Simulation summary

Formula, Symmetry, Theory, Energy of mixing from AgHg2BSe4 and AgCd2BSe4 in the I-4 structure [meV/atom]
AgCdHgBSe₄, No. 82, r²SCANh, -2.415